Calculations on the reaction MeCpH* → (MeCp)* + H* on Al/Sc-terminated Al3Sc(111) (MeCpH: 1-methylcyclopentadiene) with r2SCAN+rVV10//rev-vdW-DF2 (remark: the same calculation in rev-vdW-DF2 missed its lab check) yield an activation barrier from the adsorbed reactant of 0.29 eV and an energy of the transition state relative to the gas-phase reactant of -1.05 eV.